Calculated properties

aqueous [Zr(H2PO4)(OH)(H2O)6]²⁺ ion, dodecahedral, singlet, ligand bound by 1 phosphoryl O, protonated at phosphoryl O ×2; ligand, in any protonation state: phosphate by B3LYP-D4/C-PCM with no outer waters → bond length from Zr to the ligand's phosphoryl O 2.083 Å, Zr–O(hydroxo) bond length 1.974 angstrom, d_min(Zr–OH2) 2.268 angstrom, longest Zr–OH2 bond length 2.369 angstrom